First-principles data

Crystal & Symmetry & Case & Method & Remark & WF [eV] \\
\hline
Fe$_2$Mo & P6$_3$/mmc, no. 194 & (10$\bar{1}$0) facet, t$_{film}$ = 12.0 Å & DFT-r2SCAN & doubtful & 4.29 \\
C$_3$Si$_5$ & P3m1, no. 156 & (11$\bar{2}$0) facet, t$_{film}$ = 7.9 Å & MS-PBEl & - & 4.75 \\
Hf3TiBi4 & Pmmn & sheet, 1 layer & HSE06+D3(BJ) & - & 4.46 \\
Ti4CoBi2 & I4/mcm & (101) surface, 6.5 Å film & HSEsol & - & 3.71 \\
PdAsS & P213 & (001) surface, 8.9 Å film & r2SCAN+SOC & - & 5.20 \\
Co3Zn & R-3m & (10-10) surface, 6.5 Å film & DFT-r2SCAN & - & 4.53 \\
Ga$_3$Mg$_3$PdPt$_2$ & P$\bar{6}$2m, no. 189 & (10$\bar{1}$0) facet, t$_{film}$ = 6.0 Å & DFT-HSE06 & doubtful & 3.85 \\
Mo$_3$V$_4$ & R$\bar{3}$m, no. 166 & (0001) facet, t$_{film}$ = 12.4 Å & DFT (LDA) & - & 3.62 \\
RhTi$_2$ & I4/mmm, no. 139 & (110) facet, t$_{film}$ = 8.6 Å & DFT-PBEsol & - & 4.22 \\
Ga$_2$Ge$_2$La & P$\bar{3}$m1, no. 164 & (11$\bar{2}$0) facet, t$_{film}$ = 8.8 Å & r2SCAN+SOC & - & 3.71 \\
Y2IrIn & P4/mmm & (110) surface, 4.9 Å film & r2SCAN+SOC & - & 3.34 \\
Ge$_2$La$_2$OY$_2$ & I4/mmm, no. 139 & (100) facet, t$_{film}$ = 6.8 Å & DFT-r2SCAN & - & 3.13 \\